First-principles data

Task: estimate the MACE-MPA-0 (machine-learned potential) result for RuPdNi₂Ge₄ (space group Pm).
Answer: lowest zone-center optical phonon frequency (negative if imaginary) 87.34 cm^-1

Q: What does PBEsol give for SrCd₂As₂ (space group P3̄m1)?
A: The lowest zone-center optical phonon frequency (negative if imaginary) is 61.85 cm^-1.

Task: estimate the PBEsol result for NaBiF₂Br₂ (space group P4mm) ((001)-plane biaxial strain: +2%, cell clamped out of plane).
Answer: lowest zone-center optical phonon frequency (negative if imaginary) 12.36 cm^-1

Q: What does PBE+D3(BJ) give for SnPtS₂Se₂ (space group Pm)?
A: The lowest zone-center optical phonon frequency (negative if imaginary) is 91.35 cm^-1.

Task: estimate the SevenNet-0 (machine-learned potential) result for YAl₄BN₆ (space group P3m1).
Answer: lowest zone-center optical phonon frequency (negative if imaginary) 24.25 cm^-1

Q: What does PBEsol give for Al₂PAs (space group R3m) ([0001] axis strained uniaxially by -0.5%)?
A: The lowest zone-center optical phonon frequency (negative if imaginary) is 84.62 cm^-1 and the direction-averaged optical dielectric constant is 8.927.

Task: estimate the PBEsol result for a freestanding sheet of Bi₂Te₃.
Answer: lowest zone-center optical phonon frequency (negative if imaginary) 36.98 cm^-1

Q: What does MACE-MPA-0 (machine-learned potential) give for Sc3AlN4 (space group C2/m) (+6.75% shear strain between [100] and [010])?
A: The lowest zone-center optical phonon frequency (negative if imaginary) is 137.7 cm^-1.

Q: What does LDA give for InAlN2 (space group P3m1)?
A: The lowest zone-center optical phonon frequency (negative if imaginary) is 145.5 cm^-1.

Q: What does PET-OMat-S (machine-learned potential) give for Fe₃Co₂Pd (space group Cmmm)?
A: The lowest zone-center optical phonon frequency (negative if imaginary) is 88.94 cm^-1.

Task: estimate the SevenNet-l3i5 (machine-learned potential) result for antiperovskite La3InN (space group Pm-3m).
Answer: lowest zone-center optical phonon frequency (negative if imaginary) 45.92 cm^-1

Q: What does MACE-MPA-0 (machine-learned potential) give for alpha-NaMnO₂ (space group C2/m) (remark: not the ground state)?
A: The lowest zone-center optical phonon frequency (negative if imaginary) is 159.0 cm^-1.